{"formula": "Ba1 Ni1 O8 P2", "sg": "P-3", "xc": "r2SCAN+U", "magnitude of e²qQ/h at the Ni site [MHz]": 4.90, "highest nuclear quadrupole resonance frequency of nickel [MHz]": 2.45, "electric field gradient (EFG) V_zz at phosphorus nuclei [×10²¹ V/m²]": -1.35, "phosphorus electric field gradient (EFG) asymmetry parameter": 0.00}
{"formula": "CrP2O7", "sg": "P21", "xc": "r2SCAN+U", "effective mass m_n* for electrons 8° away from the a axis [m0]": 1.9, "b-axis electron effective mass [m0]": 10, "electron effective mass at 8° from the normal to the ab plane [m0]": 32}
{"formula": "Ba4 Ca1 Cr4 Cu2 F28", "sg": "C2", "xc": "r2SCAN+U", "rate of change of the band gap with pressure [meV/GPa]": 1.2, "calculated band-gap deformation potential dE_g/d ln V [eV]": -0.06, "calculated hydrostatic deformation potential of the lowest direct gap (dE/d ln V) [eV]": -0.20, "logarithmic volume derivative of the magnetic moment": -0.29, "bulk modulus of elasticity [GPa]": 48.7}
{"formula": "Br6 In3 Na2 Rb1", "sg": "C2/m", "xc": "HSE06 hybrid DFT", "calculated E_g [eV]": 3.2}
{"formula": "La1 P3 Y2", "sg": "Immm", "xc": "r2SCAN meta-GGA", "CIELAB lightness L*": 64, "a* coordinate in CIELAB color space": 2, "b* value": 0.00, "chroma C*": 2}
{"formula": "Ag3 Au2 Sr1", "sg": "P6/mmm", "xc": "r2SCAN meta-GGA", "NN Ag–Au separation [Å]": 2.83, "NN Sr–Au separation [Å]": 3.27}
{"formula": "Ga2 La1 Pt1 Si1", "sg": "I4mm", "xc": "r2SCAN meta-GGA", "remark": "metallic, and in good metals electrons carry most of the heat", "Pugh's ratio B/G": 2.00, "compressional wave velocity [km s⁻¹]": 4.45, "transverse sound velocity [km s⁻¹]": 2.44, "v_m [km s⁻¹]": 2.72, "Debye temperature θ_D [K]": 300, "amorphous limit of the lattice thermal conductivity [W/mK]": 0.72}
{"formula": "C10H24Br6Ga2P2", "sg": "P-1", "xc": "r2SCAN+rVV10", "centre of gravity of the occupied H 1s states with respect to the top of the valence band [eV]": -4.77, "bromine 4p occupation number per atom": 5.4, "centre of gravity of the occupied Br 4p states with respect to the top of the valence band [eV]": -1.09}
{"formula": "K3 Np1 S6 Sr2", "sg": "C2/m", "xc": "r2SCAN+rVV10", "potassium 3p occupation number per atom": 6.0, "centre of gravity of the occupied K 3p states with respect to the top of the valence band [eV]": -13.03, "neptunium 6d occupation number per atom": 2.6, "neptunium 5f occupation number per atom": 3.9, "centre of gravity of the occupied Np 5f states with respect to the top of the valence band [eV]": -0.99, "sulfur 3p occupation number per atom": 5.0}
{"formula": "Rb4Dy3NpS8", "sg": "R-3m", "xc": "r2SCAN+rVV10", "remark": "4f levels left out", "energy above hull (E_hull) [meV per atom]": 2, "ρ [g cm⁻³]": 5.03, "total magnetization excluding 4f moments [μB per formula unit]": 4, "formation energy with SOC [eV atom⁻¹]": -2.093}
{"formula": "I6 In2 K1 Pu1", "sg": "R3", "xc": "HSE06 hybrid DFT", "calculated E_g (direct) [eV]": 2.00}
{"formula": "Cs1 N2 Ta1", "sg": "I-42d", "xc": "r2SCAN meta-GGA", "NN Ta–N separation [Å]": 1.93, "NN Cs–N separation [Å]": 3.39}